DFT results

compound  space group  system  theory  remark  d_min(Ti–Te), q = +3 [angstrom]  d_min(Ti–Te), q = +2 [angstrom]
BiSbTe3  P2/m  interstitial Ti, an ordered alloy  DFT-HSE06  this charge state isn't settled  2.79  2.87